Calculated properties

At the LAK on r2SCAN geometries level, an O atom (bonded to 2 In and 1 Zn; 3.76 Å from the defect) at an O vacancy (charge 0; the missing O was bonded to 3 In and 1 Zn; nearest metals Zn at 1.6 Å, In at 2.1 Å, In at 2.3 Å, In at 2.8 Å and In at 2.9 Å) in a-In–Ga–Zn–O with cation ratio In:Ga:Zn = 5:1:6 (remark: such values missed their lab check; a learned potential made the glass) shows a quadrupole coupling C_Q of ¹⁷O of 5.04 MHz.
At the RPBE ΔSCF on r2SCAN+rVV10 geometries level, a surface Ti atom (bonded to 8 Si, and to Cl and P of the adsorbate; 0.1 Å above the adsorbate-free surface's top heavy atom) beside reacted PCl3 (split into P (on Si and Ti) and 3 × Cl (on Ti)) on clean C54 TiSi₂(001) surface (adsorbate coverage of 0.64 per nm²) (remark: its lab check passed, but had no case like this; the thin slab distorts; the surface is metastable, as it has a lower form; its calibration, in a metal, may not carry over; other products may be lower) shows a core-level Ti 2p3/2 binding energy (from the Fermi level, calibrated to one measured line) of 454.29 eV.
According to hybrid DFT (HSE06), B substituting for Sb in ordered AlSb₀.₅As₀.₅ in P4̄m2 (ordered compound, μi set to the pure elements) (remark: not checked against measurements) has a formation energy with Fermi level in mid gap of 2.54 eV, a most stable charge with Fermi level in mid gap of -2 e, a formation energy with Fermi level at valence band top (charge 0) of 3.36 eV and a formation energy with Fermi level at valence band top (charge -2) of 3.88 eV.
At the r2SCAN+rVV10 level, the reaction Si-Si + HCl → Si-Cl + H-Si of one molecule with one Si-Si bond in silicon (amorphous, hydrogenated, 10 at.% H, cell formula H₁₂Si₁₀₈) (at one 2.33 Å bond picked for a low transition state, with the attacked Si bonded to 4 Si, and the leaving Si to 4 Si at angles of 89°, 111° and 134° to the bond, in the product) (remark: a learned potential made the glass) shows a Bader charge of the attacked Si of 0.69 e, a Bader charge of the leaving Si of 0.41 e, a Bader charge of the molecule's Cl of -0.75 e and a Bader charge of the transferred H of -0.73 e.
At the harmonic transition-state theory on optB88-vdW//rev-vdW-DF2 level, CHCHCCH(O)CH₂CHCC* → CHCHCCHO* + CH₂CHCC* on Rh(100) (remark: the same calculation in rev-vdW-DF2 missed its lab check on barriers) shows a log10 of the forward rate constant in s⁻¹ (200 °C) of 8.4, a log10 of the forward rate constant in s⁻¹ (300 °C) of 9.4, a log10 of the forward rate constant in s⁻¹ (400 °C) of 10.1 and a log10 of the backward rate constant in s⁻¹ (300 °C, per site at unit coverages) of 0.3.
At the r2SCAN with HSE06 band edges level, Sn substituting for Zn in zinc-blende ZnS in F4̄3m shows a highest stable charge of 2 e and a lowest stable charge of 0.00 e.
At the r2SCAN+rVV10 level, the reaction Hf-O + NH3 → Hf-NH2 + H-O of one molecule with one Hf-O bond in a-Hf₂Si₂O₅N₂ (at one 2.03 Å bond taken as typical, where the attacked hafnium bonds to 5 O and 1 N and the departing oxygen to 1 Si and 2 Hf, making angles of 84° and 131° with the bond) (remark: a learned potential made the glass; other bonds change too; the attacked bond doesn't fully break) shows a zero-point correction to the transition-state energy (relative to the free gas and the empty glass) of 0.10 eV and a zero-point correction to the reaction energy (from the free gas and the empty glass) of 0.12 eV.
According to r2SCAN on r2SCAN+rVV10 geometries, an N atom (bonded to N and O) of intact adsorbed N2O on clean m-ZrO₂(1̄11) (adsorbate coverage of 0.75 per nm²) (remark: less sure, as electrons probably drifted into a level that the hole pulls down) has a Bader charge of N (with the core hole, counting its charge) of -0.37 e and an adsorbate's gain of Bader electrons with the core hole (which overstates the charge transfer) of 0.45.
At the optB88-vdW//rev-vdW-DF2 level, the dissociation step Si₃H₈(ad) → SiH₃SiH₂(ad) + SiH₃(ad) on Co/Si-terminated CoSi(100) precovered with 13.7 × 10¹⁴ Si atoms/cm² (surface cell area 1.17 nm²) (remark: the same calculation in rev-vdW-DF2 missed its lab check on clean surfaces' barriers; it binds differently on the clean surface) shows an energy of the transition state less that on the clean surface, both relative to the gas of 3.20 eV.
At the HSE06 on r2SCAN geometries level, an O atom (bonded to 3 Ga; 2.76 Å from the defect) at an O vacancy (charge +2; the missing O was bonded to 2 Ga and 1 Zn; nearest metals Ga at 2.0 Å, Zn at 2.2 Å, Ga at 2.2 Å, Ga at 2.9 Å and Ga at 2.9 Å) in amorphous In-Ga-Zn oxide (In:Ga:Zn = 1:3:2) (remark: such values missed their lab check; a learned potential made the glass) shows a quadrupole coupling C_Q of ¹⁷O of 6.19 MHz.
At the DD-r2SCAN level, Sr on Hf's site next to Ti on Hf's site in HfZrO4 in Pc (an ordered alloy, in its lowest form at each charge) (remark: not checked against measurements) shows a relaxation volume (charge -2, Fermi level at the valence band top) of 11.8 Å³, a relaxation volume (charge -2, Fermi level at the conduction band bottom) of 7.5 Å³, a slope of the formation energy with tensile biaxial strain in the (001) plane (charge -2, Fermi level at the valence band top) of -199 meV/% and a slope of the formation energy with tensile strain under uniaxial stress along [100] (charge -2, Fermi level at the valence band top) of -33 meV/%.
At the DD-RSH-CAM level, Li substituting for Te in alpha-tellurium(IV) oxide in P4₁2₁2 (remark: the host's gap may be too wide) shows a transition level above valence band (-1/-3) of 1.92 eV and a transition level below conduction band (-1/-3) of 3.05 eV.
According to r2SCAN+rVV10, the etch step CHF3(g) → CHF2 (on 1 La and 1 O) + F (on 3 La), with the surface's La-O formed (CHF3 breaking its C-F bond) on bare hexagonal La₂O₃(0001) (1.20 nm² surface cell) has a zero-point correction to the activation barrier (from the adsorbed state) of -0.07 eV, a zero-point correction to the transition-state energy (relative to the separated reactants) of -0.04 eV, a zero-point correction to the adsorption energy before reaction of 0.03 eV and a zero-point correction to the reaction energy (from the separated reactants to the product) of 0.03 eV.
At the HSE06 on r2SCAN geometries level, a Ga atom (bonded to 4 O; to 5 O without the defect; 3.04 Å from the defect) at interstitial H (charge +1; as a hydroxyl; nearest metals In at 2.3 Å, In at 2.6 Å, In at 2.7 Å, In at 2.7 Å and Ga at 3.0 Å) in In-Ga-O in the amorphous phase (In:Ga at. ratio 2:1) (remark: such values missed their lab check; a learned potential made the glass) shows a quadrupole coupling C_Q of ⁷¹Ga of 19.9 MHz.
According to hybrid DFT (HSE06), a pair made of Be substituting for Al and Y substituting for Al in aluminium nitride (charge 0, spin 1/2, about C1 symmetry, nucleus: N with 4 Al at 1.85 to 1.90 Å, 2.83 Å from the atom with the most spin) has a principal ¹⁴N hyperfine value (smallest in size) of -0.63 MHz, a principal ¹⁴N hyperfine value (middle in size) of -0.64 MHz, a principal ¹⁴N hyperfine value (largest in size) of 4.06 MHz and a core-polarization part of the isotropic ¹⁴N hyperfine coupling of -1.39 MHz.
According to rev-vdW-DF2//r2SCAN+rVV10, initially clean Si(111)-(2×2) adatom–rest-atom surface after adsorption of 15.6 Br atoms per nm² (1.53 nm² surface cell) (remark: a rebuilt layer, which a real surface needn't reach; r2SCAN+rVV10 missed its lab check on level shifts) has a shift of the vacuum level from the unmodified surface (against the potential deep in the slab) of 0.92 eV.
According to rev-vdW-DF2 with spin-orbit coupling, a 6-layer WS₂ slab in AbA CaC AbA BcB CaC AbA registry (bottom-up stacking notation, uppercase anions) (remark: not checked against measurements) has a mean electrostatic potential at layer 2's atoms minus layer 1's (from the bottom) of 67.9 mV, a mean electrostatic potential at layer 3's atoms minus layer 2's (from the bottom) of -60.1 mV, a mean electrostatic potential at layer 4's atoms minus layer 3's (from the bottom) of -60.7 mV, a mean electrostatic potential at layer 5's atoms minus layer 4's (from the bottom) of -60.8 mV and a mean electrostatic potential at layer 6's atoms minus layer 5's (from the bottom) of -68.5 mV.
According to PBEsol on HSE06 geometries, a Sb-vacancy complex in germanium (at the measured lattice, charge -2, spin 1/2, about Cs symmetry, nucleus: Ge with 3 Ge at 2.48 to 2.53 Å, with the most spin, mean of 2 alike) (remark: probably depends on the cell's size; the isotropic part lacks core polarization) has an isotropic ⁷³Ge hyperfine coupling a of -103 MHz and an axial ⁷³Ge hyperfine coupling b (A∥ = a + 2b) of -4.12 MHz.
At the rev-vdW-DF2 level, the reaction SiH3Cl* → SiH3* + Cl* on Si-terminated tetragonal WSi2(112) precovered with 4.8 CH3 per nm² (1.24 nm² cell) (remark: not checked against measurements) shows a reaction energy (each species adsorbed separately) of 0.30 eV.
At the r2SCAN+rVV10//rev-vdW-DF2 level, the step Cu(acac)2* → Cu(CH₃C(O)CHC(CH₂)O)(acac)* + H* on an Al-terminated θ-CuAl₂(001) slab carrying 1.6 preadsorbed CH₃CH(CH₂)CH₃ per nm² (1.83 nm² cell, acac: acetylacetonate) (remark: the same calculation in rev-vdW-DF2 missed its lab check on clean surfaces' barriers; the surface itself rearranges; counts from the reactant's rearranged layer) shows an energy of the transition state relative to the gas-phase reactant of -3.90 eV.
At the r2SCAN ΔSCF on r2SCAN+rVV10 geometries level, a Hf atom (bonded to 4 N, and to O of the surface) of intact adsorbed Hf(NEtMe)4 on MgO(100) (clean surface) (adsorbate coverage of 0.71 per nm²) (remark: its lab check passed, but had no case like this; its calibration, in a metal, may not carry over; less sure for a transition metal in a compound) shows a core-level Hf 4f7/2 binding energy (from the vacuum level of the adsorbate-free surface, calibrated to one measured line) of 20.14 eV.
According to hybrid DFT (HSE06), O_i near a-Al₂O₃ on β-Ga₂O₃(2̄01) (3.1 Å deep in the a-Al₂O₃ layer measured from interface 1, with bonds to 2 Al and 1 O when charged +2, and to 3 Al when charged -2) (remark: one site in one model; this method missed its lab check) has a transition level above valence band of β-Ga2O3 (0/-2) of 2.93 eV, a transition level below conduction band of β-Ga2O3 (0/-2) of 1.27 eV, a transition level above valence band of amorphous Al2O3 (0/-2) of 2.25 eV and a transition level below conduction band of amorphous Al2O3 (0/-2) of 3.19 eV.
At the optB88-vdW on rev-vdW-DF2 geometries level, an ordered monolayer of the thiol C6HF5S (R-SH → RS* + ½ H2, R = pentafluorophenyl) on bare W(110) (remark: not checked against measurements; a small difference, which magnifies errors; at one density or more, a packing with broken molecules is lower, so the layer may not last) shows a reaction energy per added molecule (on going from 2.83 to 3.54 per nm², negative if favourable) of -2.6 eV and a reaction energy per added molecule (on going from 3.54 to 4.04 per nm², negative if favourable) of -2.5 eV.
According to HSE06 on r2SCAN geometries, an O atom (bonded to 3 In; 3.62 Å from the defect) at interstitial H (charge -1; as H on metal; nearest metals In at 1.9 Å, In at 2.0 Å, In at 2.9 Å, In at 3.3 Å and In at 3.4 Å) in amorphous In₂O₃ (remark: such values missed their lab check; a learned potential made the glass; the structure isn't a minimum in HSE06; usually not the lowest form at this charge) has a quadrupole coupling C_Q of ¹⁷O of 5.56 MHz.
At the r2SCAN ΔSCF on r2SCAN+rVV10 geometries level, an F atom (in F5Mo; bonded to Mo; F-Mo 1.83 Å) of reacted MoF6 (split into F5MoO (with O from the slab, on Zn) and F (on Zn)) on bare wurtzite ZnO(10-10) (coverage 0.75 per nm²) (remark: not checked against measurements; other products may be lower; less sure, as electrons probably drifted into a level that the hole pulls down) shows a core-level F 1s binding-energy shift (relative to F bonded to Mo in gaseous MoF6) of -2.14 eV and a final-state (screening) part of the F 1s shift (relative to F bonded to Mo in gaseous MoF6) of -0.95 eV.
At the PBE0-D3(BJ) on r2SCAN+rVV10 geometries level, the reaction Ge-S + NH3 → Ge-NH2 + H-S of one molecule with one Ge-S bond in amorphous GeS2 (at one 2.21 Å bond picked as typical, with the attacked Ge bonded to 4 S, and the leaving S to 2 Ge at an angle of 99° to the bond) (remark: the same calculation in r2SCAN+rVV10 missed its lab check on reaction energies; a learned potential made the glass) shows a reaction energy (from the free gas and the empty glass, negative if favourable) of 0.48 eV.
At the r2SCAN+rVV10 on rev-vdW-DF2 geometries level, an ordered monolayer of the alcohol C10H5F17O (R-OH → RO* + ½ H2, R = 1H,1H,2H,2H-perfluorodecyl) on bare (111)-oriented aluminum surface (Γ = 2.42 molecules nm⁻², 1/cell) (remark: this kind of calculation missed its lab check; such changes were mostly too negative; a thicker slab binds a little more weakly) shows a change in work function on coating of -0.56 eV.
According to transition-state theory on HSE06-D3(BJ)//r2SCAN+rVV10, the reaction Al-O-H* + AlMe3 → Al-O-AlMe2* + CH4 (next cycle's ligand exchange; following O-H* + AlMe3 → O-AlMe2* + CH4 and then O-AlMe2* + H2O → O-AlMe(OH)* + CH4 and then O-AlMe(OH)* + H2O → O-Al(OH)2* + CH4; the grafted Al is bonded to one O and one OH of the surface) on hydroxylated α-cristobalite SiO₂(101) (single silanols, 4.9 OH/nm²) (1.63 nm² supercell) (remark: r2SCAN+rVV10 missed its lab check on barriers; a barrierless path may exist; the reference surface relaxed to a lower form; the starting fragment isn't quite the equation's) has a log10 of the rate constant of crossing the barrier in s⁻¹ (from the adsorbed state, 100 °C) of 8.5, a log10 of the rate constant of crossing the barrier in s⁻¹ (from the adsorbed state, 200 °C) of 9.5, a log10 of the rate constant of crossing the barrier in s⁻¹ (from the adsorbed state, 300 °C) of 10.2 and a log10 of the rate constant of crossing the barrier in s⁻¹ (from the adsorbed state, 400 °C) of 10.7.
According to r2SCAN on r2SCAN+rVV10 geometries, a Sn atom (in C8H25N4Sn; bonded to 4 N, and to 2 O of the surface) of reacted Sn(NMe2)4 (turned into C8H25N4Sn (with H from the slab, on Hf and O)) on hydroxylated monoclinic HfO₂(1̄11) slab carrying 2.3 terminal OH groups, 2.3 bridging OH groups and 2.3 H₂O molecules per square nanometer of surface (adsorbate coverage of 0.76 per nm²) (remark: other products may be lower) has a Bader charge of Sn (ground state) of 2.29 e, a Bader charge of Sn (with the core hole, counting its charge) of 2.50 e and an adsorbate's gain of Bader electrons with the core hole (which overstates the charge transfer) of 0.23.
At the PBEsol on r2SCAN geometries level, amorphous Al₂SiO₅ with one added Ir atom (charge state 0, averaged over the lowest-energy site in each cell) (remark: not checked against measurements; a learned potential made the glass) shows a solution energy (against bulk Ir) of 4.15 eV and a solution energy (against a free Ir atom) of -4.23 eV.
According to PBEsol on r2SCAN geometries, Sn impurity in titanium diboride in P6/mmm (chemical potentials bounded by the elemental phases or spontaneous vacancy formation, competing compounds not considered) (remark: not checked against measurements; may not be converged with the cell's size; this route is in doubt) has an equilibrium activation energy of diffusion as an interstitial, from its most stable site (Ti-rich) of 10.20 eV and an equilibrium activation energy of diffusion as an interstitial, from its most stable site (B-rich) of 12.99 eV.
At the DFT (r2SCAN) level, Cr at the Σ3 (112)[1-10] symmetric tilt grain boundary in fcc Cu (one solute atom per 0.63 nm²) (remark: this method missed its lab check) shows a segregation energy from a substitutional site in bulk Cu (negative if bound) (most stable site) of -0.18 eV.